Simulation summary

Q: What does LAK on r2SCAN geometries give for a Zn atom (bonded to 5 O at 1.89 to 2.32 Å) in amorphous In-Ga-Zn oxide (In:Ga:Zn = 5:1:3) (defect-free, quenched sample 5) (remark: such values missed their lab check; a learned potential made the glass)?
A: The zinc-67 quadrupolar coupling C_Q is 25.3 MHz.